Calculations on cleavage on the (101) plane of tetragonal SiO2 [P4_12_12] (α-cristobalite structure, cut between atomic planes 0.43 Å apart, with O outermost on both sides) with r²SCAN+rVV10 on r²SCAN geometries (remark: not checked against measurements) yield a rigid work of separation (both faces together, unrelaxed) of 4.85 J/m² and a peak traction (in rigid separation, estimated at r2SCAN's peak opening) of 38.6 GPa.
Calculations on cleavage on the (001) plane of tetragonal TaP [I4_1md] (NbAs-type structure, cut between atomic planes 1.90 Å apart, with Ta outermost on one side and P on the other) with r2SCAN (remark: not checked against measurements; r2SCAN probably overstates the clean faces' magnetism) yield a rigid work of separation (both faces together, unrelaxed) of 5.38 J/m², a peak traction (in rigid separation) of 39.0 GPa, an opening at the peak traction of 0.6 Å and a rigid work of separation per broken bond of 1.85 eV.